Simulation summary

We ran DFT (PBEsol) on Cd2Pt4YCa3 [C2] and found that its formation energy is -0.8 eV per atom.
We ran DFT-LDA on ZnCd2MgTe4 [I-4] and found that its formation energy is -0.5 eV per atom.
We ran HSE06 hybrid DFT on Zn2La3Sr [P4/mmm] (remark: doubtful: it includes the strain energy of another functional's geometry) and found that its formation energy is -0.2 eV per atom.
We ran PET-OMAD-S (machine-learned potential) on YZn2Al3 [P6/mmm] and found that its formation energy is -0.3 eV per atom.
When Li3PTe4 [P-43m] is calculated with DFT (PBEsol), the formation energy is -0.4 eV per atom.
When Mg3Pb3Se5Te [P3m1] is calculated with HSE06 hybrid DFT, the formation energy is -0.8 eV per atom.
When MoWNb2 [Cmm2] is calculated with MACE-MPA-0 (machine-learned potential), the formation energy is 0.0 eV per atom.
We ran SCAN on Al2WO6 [P-31m] (remark: doubtful: it includes the strain energy of another functional's geometry) and found that its formation energy is -2.9 eV per atom.
When W2GeSi3 [C2] is calculated with optB88-vdW (remark: doubtful: it includes the strain energy of another functional's geometry), the formation energy is 0.1 eV per atom.
When Cs2RbWCl6 [Fm-3m] is calculated with r2SCAN+D3(BJ), the formation energy is -1.7 eV per atom.
We ran vdW-DF3-opt2 on Al4N3As [Pmm2] (remark: doubtful: it includes the strain energy of another functional's geometry) and found that its formation energy is -1.1 eV per atom.
We ran DFT-LDA on VMoWC3 [P-6] (remark: doubtful: it includes the strain energy of another functional's geometry) and found that its formation energy is -0.2 eV per atom.
When IrRu5V2 [Amm2] is calculated with PET-MAD-S 1.6 (machine-learned potential), the formation energy is -0.2 eV per atom.
We ran optB88-vdW on PbSr4Se5 [I4/m] (remark: doubtful: it includes the strain energy of another functional's geometry) and found that its formation energy is -2.0 eV per atom.
We ran rSCAN on Ni2ZnGe [Fm-3m] and found that its formation energy is -0.2 eV per atom.
We ran HSE06 hybrid DFT on Ni4Pt3MnFe [Imm2] (remark: doubtful) and found that its formation energy is -0.4 eV per atom.
When Zn2SiO4 phase II is calculated with AM05, the formation energy is -2.0 eV per atom. As measured, Zn2SiO4 (R-3) has a formation enthalpy of -1636.7 kJ/mol, or -2.4233 eV/atom (298 K).
When ZnCuBa2O4 [P4/mmm] is calculated with vdW-DF-cx (remark: doubtful: it includes the strain energy of another functional's geometry), the formation energy is -2.1 eV per atom.
When Na2TeO3 [P321] is calculated with MACE-MPA-0 (machine-learned potential), the formation energy is -1.6 eV per atom. In the lab, Na2TeO3 (P21/c) shows a formation enthalpy of -1003 kJ/mol.
We ran HSE06 hybrid DFT on RbYSTe [R3m] and found that its formation energy is -1.8 eV per atom.
We ran DFT (PBEsol) on Mo2WTa2 [I4mm] and found that its formation energy is -0.2 eV per atom.
When AlAuS2 [I4/mcm] is calculated with PET-OMat-S (machine-learned potential), the formation energy is -0.5 eV per atom.
When α-MgH2 [P42/mnm] is calculated with PET-OMAD-S (machine-learned potential), the formation energy is -0.2 eV per atom. As measured, MgH2 (P42/mnm) has a formation enthalpy of -76.1 kJ/mol (298 K).
When KBaAgVSe4 [I-4] is calculated with vdW-DF-cx (remark: doubtful: it includes the strain energy of another functional's geometry), the formation energy is -0.9 eV per atom.